First-principles data

## wurtzite cadmium(II) sulfide, at 6 GPa
mBEEF results
calculated energy band gap: 2.13 eV
expt.: CdS (greenockite, P63mc) at ambient pressure: band gap = 2.4 eV

## Y2CS [R3m], -2.25% biaxial strain in the (11-20) plane, other dimensions held
r2SCAN meta-GGA results
nearest-neighbor distance averaged over all atoms: 2.544 Å
shortest S nearest-neighbour distance: 2.787 Å
maximum first-shell bond length around sulfur: 2.826 Å